A 2D sheet of GeSSe (P3m1) (4-layer-thick film) was studied in PBE+D3(BJ) (remark: doubtful), where its work function equals 5.97 eV. Within DFT-PBEsol, an Al-on-Si substitution (AlSi) (next to 4 C) in GeSi2C2Sn (P3m1) (sublattice concentration 1/8) (remark: doubtful) is found to have a density of states within about 0.4 eV of the Fermi level of 0.085 states/eV per atom. InCa2 (Pnma) was studied in WC (remark: doubtful: it includes the strain energy of another functional's geometry), where its energy of formation equals -0.44 eV per atom. Within PET-MAD-S 1.6 (machine-learned potential), a (0001)-oriented surface of Sn3Rb (P6_3/mmc) (10.7 Å thin film) is found to have a surface energy of 0.23 J/m². A (10-10)-oriented surface of wurtzite InSb (15.9 Å thin film) was studied in DFT-r2SCAN, where its surface energy equals 0.38 J/m². TiZrSi2 (Pmn2_1) was studied in r2SCAN+SOC (remark: doubtful: it includes the strain energy of another functional's geometry), where its energy of formation equals -0.87 eV per atom. AlAg (R-3m) was studied in DFT (LDA) (remark: doubtful), where its mean Fermi velocity equals 8.485 10⁵ m/s. Mg3CaO4 (Pm-3m) was studied in TPSS (remark: doubtful: it includes the strain energy of another functional's geometry), where its energy of mixing from CaO and MgO in the Fm-3m structure equals 146.9 meV/atom. Within SCAN, a neutral missing C atom (VC) (site 5 of 5) in Ge5Si2C5 (Pm) (24-atom supercell, elemental reference states) (remark: doubtful: it includes the strain energy of another functional's geometry) is found to have a defect formation energy of 0.81 eV. A neutral Ge vacancy in Ge3Si3N8 (R3) (28-atom cell, from the pure elements) was studied in DFT (LDA), where its defect formation energy equals 9.07 eV. Within PBEsol+SOC, a sheet of TaMoTe4 is found to have a work function of 4.93 eV. A (0 0 1)-oriented surface of Cu3PdAs2 (P-4m2) (11.8 Å thin film) was studied in PW91 (remark: doubtful: it includes the strain energy of another functional's geometry), where its surface energy equals 0.63 J/m². Hf4Zr2C5N (C2) was studied in DFT-PBE, where its theoretical band gap equals 0.00 eV. Within PET-OMat-S (machine-learned potential), neutral H at an interstitial site (H_{i}) in MnP-type PtSi (32-atom simulation cell, Si-rich chemical potentials) is found to have a defect formation energy of 1.46 eV. Within LAK, VTi3C2N2 (R3m) is found to have a density of states within about 0.4 eV of the Fermi level of 0.406 states/eV per atom. An As-on-Te substitution (AsTe) (site 2 of 6) in ZrHfSeTe3 (P3m1) (sublattice concentration 1/18) was studied in DFT (LDA), where its density of states within about 0.4 eV of the Fermi level equals 0.316 states/eV per atom. Within MACE-MPA-0 (machine-learned potential), NiCoGeSi (Pmc2_1) is found to have a lowest optical phonon at the zone centre (negative if imaginary) of 130.5 cm⁻¹. Within DFT-PBEsol, a neutral missing K atom (VK) (10-fold site) in ZnK3H5 (I4/mcm) (36-atom simulation cell) is found to have a net spin moment of the cell of 1 μB and a largest spin moment on one atom of 0.046 μB. A neutral missing Sb atom (VSb) in PtRuNa4Sb4 (P-1) (30-atom simulation cell) was studied in DFT-PBE, where its largest shift of a host atom equals 0.599 Å. A S-on-Br substitution (SBr) in Li3Cl2Br (C2/m) (sublattice concentration 1/5) was studied in optB88-vdW, where its net spin moment of the cell equals 1 μB and its largest spin moment on one atom equals 0.691 μB. A sheet of MoSeTe (P-3m1) (3 layers) was studied in DFT (LDA), where its cleavage energy equals 0.23 J/m². Within MACE-MPA-0 (machine-learned potential), a neutral missing N atom (VN) (site 1 of 6) in AlGa5N6 (Cm) (36-atom supercell, elemental reference states) is found to have a defect formation energy of 4.56 eV. NbTaN (P3m1) was studied in DFT-r2SCAN, where its density of states within about 0.2 eV of the Fermi level equals 0.369 states/eV per atom and its mean Fermi velocity equals 6.687 10⁵ m/s. A (1 0 0)-oriented surface of rutile MoO2 (9.3 Å thin film) was studied in DFT-PBE, where its density of states within about 0.2 eV of the Fermi level equals 0.791 states/eV per atom, its spin polarisation near the Fermi level equals 13.93 % and its largest spin moment on one atom equals 1.101 μB.